Computed values

## non-crystalline Ga-Zn oxide of metal composition Ga:Zn = 2:1, O atom (bonded to 1 Ga and 2 Zn; 2.23 Å from the defect) at interstitial H (charge -1; as a hydroxyl; nearest metals Ga at 2.4 Å, Zn at 2.5 Å, Zn at 3.1 Å, Ga at 3.1 Å and Zn at 3.2 Å)
LAK on r2SCAN geometries results
remark: such values missed their lab check; a learned potential made the glass; it may ionize in a larger cell; metals trap two of the electrons
¹⁷O NMR quadrupolar coupling parameter C_Q: 3.83 MHz

## α-cristobalite SiO2(101) with 4.9 single silanols per nm², band of the O-H stretch of hydrogen-bonded OH bonded to Si (one mode per cell) at the reacting site after the step O-HfI3* + H2S → O-HfI2(SH)* + HI (earlier: HfI4 binds at O-H and loses I as HI), 1.6 nm² cell
PBEsol results
remark: not checked against measurements; the product may have lower forms
infrared band strength per cell for out-of-plane polarisation: 250 km/mol

## amorphous In-Ga-Zn oxide (In:Ga:Zn = 3:2:1), O atom (bonded to 2 In and 1 Ga; 2.81 Å from the defect) at an O vacancy holding one H (charge -1; as H on metal; the missing O was bonded to 1 In and 2 Ga; nearest metals Ga at 1.8 Å, In at 2.4 Å, Ga at 2.8 Å, In at 3.4 Å and Ga at 3.5 Å)
LAK on r2SCAN geometries results
remark: such values missed their lab check; a learned potential made the glass; it may ionize in a larger cell; metals trap two of the electrons, and in HSE06 such forms are almost never as stable as charge +1
¹⁷O NMR quadrupolar coupling parameter C_Q: 4.15 MHz

## bare monoclinic-phase HfO2 (001) substrate, C atom (bonded to 3 H and Al; C-Al 1.98 Å) of intact adsorbed AlMe3, coverage 0.95 × 10¹⁴ cm⁻²
PBEsol ΔSCF on r2SCAN+rVV10 geometries results
remark: not checked against measurements; the surface is metastable, as it has a lower form; at best metastable, as a reacted form is lower
C 1s core-electron binding energy shift (ΔCEBE) relative to C attached to 3 H and Al in an isolated Al(CH3)3 molecule: -0.94 eV

## InSb (F-43m), under (111)[11-2] shear, all other stress components relaxed
r2SCAN results
true stress in shear at 21% strain: 2.48 GPa
true stress in shear at 24.5% strain: 2.65 GPa
true stress in shear at 28% strain: 2.75 GPa
true stress in shear at 31.5% strain: 2.77 GPa
true stress in shear at 35% strain: 2.72 GPa
true stress in shear at 38.5% strain: 2.63 GPa

## non-crystalline In-Zn oxide of metal composition In:Zn = 1:5, Zn atom (neighbours O at 1.96, 2.00 and 2.04 Å; H at 1.59 Å; nearest metal Zn at 2.72 Å; 1.59 Å from the defect) at an O vacancy with one H 3.5 Å away (charge -1; as H on metal; the missing O was bonded to 1 In and 3 Zn; the metals nearest to the vacant site are In at 1.6 Å, Zn at 1.9 Å, Zn at 2.6 Å, Zn at 2.6 Å and Zn at 3.0 Å)
LAK ΔSCF on r2SCAN geometries results
remark: not checked against measurements; a learned potential made the glass; metals trap two of the electrons, and in HSE06 such forms are almost never as stable as charge +1; includes a lasting rearrangement of the glass; without the cell's charged background, about 0.2 eV higher per unit of positive charge
Zn 2p core-level binding energy shift relative to the Zn average in the defect-free film: 0.06 eV

## V2N (P-31m), Fe incorporated on the vanadium sublattice
optB86b-vdW on r2SCAN geometries results
μ(Fe): 1.74 μ_B

## amorphous GeO2, one H2O molecule
rev-vdW-DF2 on r2SCAN+rVV10 geometries results
remark: not checked against measurements; a learned potential made the glass
energy of solution at the energetically preferred site (w.r.t. the free gas, negative means bound, median of 5 model cells): -0.81 eV

## Hf0.5Zr0.5O2/SiO2/(001) Si heterostructure, O atom (bonded to 1 H at 0.98 Å, 2 Hf at 2.19 to 2.48 Å and 1 Zr at 2.32 Å; bonded to the added H; 2.1 Å into the amorphous Hf0.5Zr0.5O2 from the SiO2/Hf0.5Zr0.5O2 interface nearest the channel's lower face) at interstitial H (charge +1; 1.4 Å into the amorphous Hf0.5Zr0.5O2 from the SiO2/Hf0.5Zr0.5O2 interface nearest the channel's lower face) in a stack
HSE06 ΔSCF results
remark: atoms' shifts narrowly missed their lab check; one small model of the interface; a final state kept from drawing electrons into an empty level; includes this model's interface dipole
ΔEB(O 1s) relative to the average inside the defect-free amorphous SiO2 on the upper channel surface: 0.21 eV

## reaction CoCp(CO)2* → Co(CO)2* + (Cp)* on Si-terminated CoSi2(111) precovered with 8.1 Cl per nm², in-plane cell area 1.49 nm²
RPBE//rev-vdW-DF2 results
remark: the surface itself rearranges; a lower path may have been missed; only an estimate, as no saddle converged; DFT didn't follow the whole path; the reactant is unbound in this method, so this means little
reaction barrier measured from the adsorbed reactant: 2.47 eV

## Ta2C (P-3m1), one B atom captured by the Ta monovacancy, B coordinated by 1 C and 4 Ta
r2SCAN results
lowest of the three local vibrational mode energies of B (host atoms fixed): 38 meV
energy quantum of the second-highest of the three localised boron vibrations with the host held fixed: 65 meV
highest vibrational mode energy ħω of B (host atoms fixed): 69 meV

## gas-phase protolysis Pt(CH3)2CpI + HI → Pt(CH3)CpI2 + CH4
ωB97X-D3(BJ) results
molar entropy of the transition structure for elementary step 1 of 2 on the singlet PES relative to the separated reactants (298 K, 1 bar): -150.0 J/(mol K)
zero-point part of the activation enthalpy with respect to the separated reactants in step 1 of the 2-step singlet mechanism: 1.1 kJ/mol

## SiH3CH3(ads) → CH3(ads) + SiH3(ads) on Si-terminated TiSi2(111) (C54 phase) precovered with 8.8×10¹⁴ Si atoms/cm², in-plane cell area 1.36 nm²
RPBE//rev-vdW-DF2 results
remark: the reactant is unbound in this method, so this means little
reaction barrier measured from the adsorbed reactant: 1.82 eV

## In2O3 in the amorphous state, reaction In-O + H2S → In-SH + H-O of one molecule with one In-O bond, at one representative 2.1 Å In–O bond, attacked In coordinated by 5 O, leaving O by 4 In at 99°, 106° and 126° to that bond
r2SCAN+rVV10 results
remark: not checked against measurements; a learned potential made the glass; other bonds change too; the search is unsure in glasses with a metal; includes a lasting rearrangement of the glass
ΔE(free molecule + empty glass → pre-reaction complex): 3.70 eV

## OH⁻-mediated Ge–O bond cleavage in the GeF3-OSi(OH)3 cluster model of germanium silicate in aqueous solution, 3 additional explicit water molecules, 1 M etchant, associative mechanism
ωB97M-V/SMD//B3LYP-D4 results
remark: this method missed its lab check
relative Gibbs energy of the pre-reactive complex (25 °C, separated reactants as zero): -27.8 kJ/mol
ΔG(INT1, adduct) at 25 °C relative to separated reactants: -63.8 kJ/mol
free energy of intermediate 2 (an adduct) with respect to the isolated reactants at 25 °C: -138.0 kJ/mol
Gibbs free energy of TS3 (Ge-O bond formation) relative to the separated reactants at 25 °C: -119.5 kJ/mol
relative free energy ΔG of the adduct INT3 at 25 °C with the separated reactants as reference: -130.9 kJ/mol
free energy ΔG of the fourth reaction intermediate referenced to infinitely separated reactants (adduct, 25 °C): -98.4 kJ/mol

## BH2 on the (100) surface of rhodium
rev-vdW-DF2 results
minimum adsorbate–surface B–Rh distance: 2.06 angstrom
minimum adsorbate–surface H–Rh distance: 1.85 angstrom
B–H bond length in the adsorbate: 1.49 angstrom

## Si₂Ge-back-bonded Ge dangling bond near the interface of SiO2 with strain-free Si0.5Ge0.5(001), 1.4 Å into the Si0.5Ge0.5 from interface 1, total charge +1, reaction: Ge-H → bare Ge + H in a nearby bond
HISS results
remark: one path at one site in one model; the same calculation in HSE06 missed its lab check
saddle-point energy vs. neutral passivated site plus a hole at EV of Si0.5Ge0.5: 2.25 eV
product-state energy relative to the isolated neutral passivated site and a hole at the top of the Si0.5Ge0.5 valence band: 1.61 eV

## zinc-blende GaP (F-43m), Cd on Ga's site next to Mg on Ga's site, charge -1, spin 1/2, about Cs symmetry, nucleus: P with 4 Ga at 2.36 to 2.37 Å, 7.72 Å from the atom with the most spin
PBEsol on HSE06 geometries results
∫(ρ↑ − ρ↓) dV over the atom's Voronoi cell: 0.030 electrons

## HCHO* → HCO* + H* on Ir(111) already carrying 7.8 × 10¹⁴ CO/cm², in-plane cell area 1.03 nm²
optB88-vdW//rev-vdW-DF2 results
remark: the same calculation in rev-vdW-DF2 missed its lab check on clean surfaces' barriers; the layer rearranges into a higher form than its reference, and a lower one may exist; the saddle is mainly another motion than the bond's breaking; the clean surface's value is doubtful
ΔETS relative to the clean surface (gas-phase reference for both): 0.38 eV

## CH3CH(CH3)OH* → CH3C(CH3)OH* + H* on Ru(0001) already carrying 2.0 × 10¹⁴ CH2CHCHCH2/cm², in-plane cell area 1.02 nm²
r2SCAN+rVV10//rev-vdW-DF2 results
remark: the same calculation in rev-vdW-DF2 missed its lab check on clean surfaces' barriers; any barrier to entering the layer is left out
transition-state level on the energy profile, with the gas-phase reactant as zero: 0.06 eV

## amorphous TiSi2O6, one triplet O2 molecule, at one cell's bottleneck, in a ring of 3 Ti, 4 Si and 7 O atoms, centred 1.98 Å from the nearest atom of the undisturbed glass, closest contact O to O 2.39 Å
r2SCAN+rVV10 results
remark: a learned potential made the glass; the search can miss sites where the gas takes an electron or reacts
hop distance over the barrier: 5.0 angstrom
Δr_max of the glass atoms (initial to final state of the jump): 0.2 angstrom
activation energy for that single hop out of the shallower well (coarser computational settings): 0.60 eV
ΔE‡ for that one hop from the deeper to the shallower site (coarser settings): 0.79 eV

## non-crystalline Ga-Zn oxide of metal composition Ga:Zn = 1:5, O atom (neighbours Ga at 1.89 Å (which has 4 O), Zn at 1.92 Å (3 O), Zn at 2.06 Å (4 O), Zn at 2.29 Å (4 O); 2.72 Å from the defect) at an O vacancy (charge +2; the missing O was bonded to 1 Ga and 3 Zn; nearest metals Zn at 2.0 Å, Zn at 2.4 Å, Zn at 2.6 Å, Ga at 2.6 Å and Zn at 3.0 Å), spectral broadening 1 eV, measured ZnO peak used as the energy calibration standard
r2SCAN with a full core hole results
remark: such values missed their lab check; a learned potential made the glass
rising-edge energy at 0.25 Mb in the O K-edge absorption spectrum: 532.19 eV
center of gravity of the O K-edge absorption from 528 to 548 eV: 538.31 eV
oxygen K-edge absorption peak energy (1st of 3 peaks): 534.1 eV
energy of the 2nd of 3 peaks in the O K-edge XANES: 537.2 eV
E_peak (O K-edge absorption, peak 3 of 3): 543.5 eV

## amorphous HfO2 on amorphous InGa3Zn2O8, In atom (bonded to 6 O at 2.05 to 2.35 Å; 3.6 Å from the defect's centre; 2.4 Å into the amorphous InGa3Zn2O8 from the interface) at an O vacancy with added 2 H (charge +4; 1.0 Å into the amorphous HfO2 from the interface) in a stack
r2SCAN ΔSCF on HSE06 geometries results
remark: atoms' shifts narrowly missed their lab check; one small model of the interface; includes a wider rearrangement of the stack; the passivant doesn't stay bonded at the defect
In 3d chemical shift relative to the same atom in the absence of the defect: 0.49 eV

## polar Pca2₁ Hf0.5Zr0.5O2 containing Ba on 6.25% of cation sites together with compensating O-site vacancies on 3.12% of O sites, +2% biaxially strained (001) film, disorder represented by a single Hf15Zr15Ba2O62 SQS, concerted polarization flip via Pbcm as the oxygens pass between cations from one side of their plane to the other
HSE06 on r2SCAN+rVV10 geometries results
remark: not checked against measurements
barrier height for polarization switching: 160.9 meV per formula unit

## bare Pt(111), ordered monolayer of the carboxylic acid C13H10O2 (R-COOH → RCOO* + ½ H2, R = biphenyl-4-yl), 3.75 molecules per nm², 1 per cell
rev-vdW-DF2 results
remark: not checked against measurements
grafting energy per molecule from the vapour onto the ungrafted surface (favourable when negative): -0.78 eV
area-normalised energy of reaction between the uncoated substrate and the vapour (negative when exothermic): -2.9 eV/nm²
WF of the uncoated surface: 5.99 eV

## the product complex of the gas-phase reaction Hf(CH3O)(MeCp)2(CH3) + SiH(NH2)3 → HfH(MeCp)2(CH3) + Si(NH2)3(OCH3), singlet; second reactant: a molecular model of a hydride on nitride; surface modeled: silicon nitride
ωB97X-D3(BJ) results
molar entropy at 298 K and 1 bar referenced to the isolated reactants: -204.6 J/(mol K)
r_Hf–N (extra reactant–reactant bond): 2.47 angstrom
Mayer bond index of the additional Hf–N bond joining the two reactants: 0.39
Hirshfeld group charge Q of the atoms originating from the first reactant: -0.12 e

## ZrSi2 (Cmcm), freestanding 0.55-nm-thick (001)-oriented thin film, 3-layer slab
PBEsol on rescaled r2SCAN geometries results
remark: not checked against measurements
energy per atom relative to the bulk crystal at 0 K: 0.693 eV/atom
excess energy per unit nominal surface area at 0 K: 1.85 J m⁻²

## amorphous In-Ga-Zn-O (In:Ga:Zn = 2:1:3), O atom (bonded to 3 In and 1 Ga; 3.58 Å from the defect) at interstitial H (charge +1; as a hydroxyl; nearest metals Ga at 2.2 Å, Zn at 2.4 Å, Zn at 2.6 Å, Ga at 2.9 Å and In at 2.9 Å)
r2SCAN results
remark: such values missed their lab check; a learned potential made the glass
¹⁷O NMR quadrupolar coupling parameter C_Q: 2.21 MHz
quadrupolar asymmetry: 0.88

## interstitial H in amorphous In-Ga-Mg-O with an In:Ga:Mg atomic ratio of 1:1:1, site mean
HISS results
remark: a learned potential made the glass; not checked against measurements; some of its traps are shallow in r2SCAN, and may ionise in a larger cell
formation energy difference ΔEf (OH adjacent to two trapped electrons − hydride, q = -1): -0.34 eV

## amorphous In-Ga-Zn-O (In:Ga:Zn = 1:3:6), O atom (bonded to 2 Ga and 1 Zn; 3.60 Å from the defect) at interstitial H (charge -1; as a hydroxyl; nearest metals Zn at 2.4 Å, In at 2.6 Å, Ga at 2.6 Å, Ga at 2.6 Å and Zn at 2.7 Å)
r2SCAN results
remark: not checked against measurements; a learned potential made the glass; metals trap two of the electrons, and in HSE06 such forms are almost never as stable as charge +1; without the cell's charged background, about 0.2 eV higher per unit of positive charge; with the core hole its sign may differ
initial-state O 1s core-level binding energy shift relative to the O average in the defect-free film: -0.08 eV
change in the atom's initial-state O 1s binding energy on introducing the defect: -0.15 eV

## the reaction Ru(chd)(CO)3* → Ru(chd)(CO)2* + CO* on Ru/Si-terminated CsCl-type RuSi(110), chd: 1,3-cyclohexadiene
harmonic transition-state theory on rev-vdW-DF2 results
remark: this method missed its lab check on barriers
log10 kf(200 °C) in s⁻¹: 10.0
log10 kf(300 °C) in s⁻¹: 10.5
log10 kf(400 °C) in s⁻¹: 10.9
log10 kb (s⁻¹ per site, unit coverages) at 300 °C: -0.5
log10 of the reactive sticking probability at 300 °C: 0.0

## monoclinic ZrO2 (P21/c), N at an interstitial site, total magnetic moment 0 μB for q = +5 and 1 μB for q = +4, metastable configuration at q = +5
HISS results
remark: a lower electronic state was found; one charge is never the lowest (negative U); an unsure charge correction; other motions may carry the capture; such barriers missed their lab check, and real ones can be far lower
Marcus barrier for conduction-band electron capture by the +5 charge state: 1.94 eV